First-principles data

amorphous InGaZnO4, Ga atom (with a share of the trapped electrons; neighbours O at 1.85, 1.88 and 1.89 Å; nearest metal Zn at 2.48 Å; 1.71 Å from the defect) at an O vacancy (charge 0; the missing O was bonded to 1 Ga and 2 Zn; nearest metals Zn at 1.6 Å, Ga at 1.7 Å, Zn at 1.8 Å, Zn at 2.7 Å and Zn at 3.3 Å)
functional: HSE06 ΔSCF on r2SCAN geometries
remark: not checked against measurements; a learned potential made the glass
ΔE_B(Ga 2p) with respect to the pristine-film Ga average: -0.44 eV

a-InGaZnO (In:Ga:Zn = 1:1:2), Ga atom (neighbours O at 1.77, 1.83, 1.86 and 2.06 Å; nearest metal Ga at 2.74 Å; 3.21 Å from the defect) at an O vacancy (charge +2; the missing O was bonded to 2 Ga and 1 Zn; nearest metals Zn at 1.9 Å, Ga at 2.2 Å, Zn at 2.5 Å, Zn at 2.6 Å and Ga at 2.9 Å)
functional: HSE06 ΔSCF on r2SCAN geometries
remark: not checked against measurements; a learned potential made the glass; includes a lasting rearrangement of the glass; without the cell's charged background, about 0.2 eV higher per unit of positive charge
ΔE_B(Ga 2p) with respect to the pristine-film Ga average: 0.29 eV

a-InGaZnO (In:Ga:Zn = 2:2:1), Ga atom (neighbours O at 1.88, 1.88, 1.88, 2.05 and 2.10 Å; nearest metal Zn at 2.95 Å), defect-free, melt-quenched sample 2
functional: LAK ΔSCF on r2SCAN geometries
remark: not checked against measurements; a learned potential made the glass
ΔE_B(Ga 2p) with respect to the pristine-film Ga average: 0.08 eV

CuAu-type In0.5Ga0.5As, Cu-on-Ga substitution, In and Ga in alternate (001) planes (the real alloy is mostly random), charge -2, atom: Ga with 4 As at 2.43 to 2.50 Å, 4.1 Å from the defect
functional: HSE06 ΔSCF on r2SCAN geometries
remark: such values missed their lab check, which had only other elements; one k-point can split like atoms by about 0.3 eV
Ga 2p core-level shift relative to the perfect crystal: -0.55 eV